Calculated properties

With HSE06 on r²SCAN+rVV10 geometries, we obtain for GaN in the flat-layer P6_3/mmc-type hexagonal structure (planarity imposed), 8.33% of cation sites occupied by Lu (wz (0001) in-plane lattice, ε∥ = 0%, 1 SQS, Ga₄₄Lu₄N₄₈) (remark: this method missed its lab check) a calculated energy band gap (counting any defect levels) of 3.11 eV.
Calculations on the anatase polymorph of TiO₂ with 1 Y and 1 Ta incorporated substitutionally at Ti sites for every 8 formula units (minimum-energy configuration among those examined, symmetry P1, at zero applied stress) with HSE06 on r²SCAN+rVV10 geometries (remark: not checked against measurements) yield a calculated energy band gap of 3.66 eV.
With HSE06 on r²SCAN+rVV10 geometries, we obtain for wurtzite AlN with Zn on 4.17% of the cation sites and Si on 4.17% of the cation sites (stress-free, one quasi-random Al44Zn2Si2N48 cell, lowest unconstrained path found for polarization reversal in 48 formula units) a calculated energy band gap (at the transition state) of 4.64 eV.
With DFT-HSE06, we obtain for Ti-substituted Hf₀.₅Zr₀.₅O₂ (monoclinic, P21/c) with a Ti cation fraction of 12.5% (zero external stress, random alloy modelled by one Hf₁₄Zr₁₄Ti₄O₆₄ SQS) (remark: not checked against measurements) a calculated energy band gap (counting any defect levels) of 4.65 eV.
With r²SCAN+rVV10, we obtain for the 8-formula-unit anatase TiO₂ cell containing 2 Ta_Ti and 2 N_O (minimum-energy configuration among those examined, symmetry P2221, at zero applied stress) (remark: not checked against measurements) a calculated energy band gap of 1.50 eV.
Calculations on polar o-HfO₂ with 6.25% of the cations replaced by Fe and 1.56% of the O sites left vacant as compensation (σ = 0, one Hf₃₀Fe₂O₆₃ SQS supercell, coherent polarization reversal with polar/spacer layer exchange) with HSE06 on r²SCAN+rVV10 geometries (remark: another path to the same state is lower) yield a calculated energy band gap (at the transition state) of 4.02 eV.
Calculations on antipolar orthorhombic (Pbca) ZrO2 with La on 3.12% of the cation sites, Ga on 3.12% of the cation sites and compensating vacancies on 1.56% of the O sites (stress-free, one quasi-random Zr30LaGaO63 cell) with r²SCAN+rVV10 (remark: not checked against measurements) yield a calculated energy band gap (counting any defect levels) of 4.12 eV.
With DFT-HSE06, we obtain for monoclinic Y:HfO₂ (space group P21/c) with 12.5% Y on the cation sublattice, 3.12% compensating vacancies on the O sublattice and sequential dopant filling of adjacent cation layers perpendicular to the polar phase's c axis (Hf₂₈Y₄O₆₂ supercell, zero stress) (remark: not checked against measurements) a calculated energy band gap (counting any defect levels) of 5.22 eV.